Simulation summary

| formula | space group | functional | average distance from Ge to its 11 nearest neighbors [Å] | average distance from Si to its 11 nearest neighbors [Å] |
|---|---|---|---|---|
| Ta4Pt4SiGe3 | #8 | r2SCAN meta-GGA | 2.811 | 2.799 |